Computed values

With scalar-relativistic r2SCAN, we obtain for an isolated Pd⁰–Cs⁰ atom pair (lowest state identified, negative values mean the cesium end is negative) a dipole moment at a separation of 2.4 Å of 6.61 D.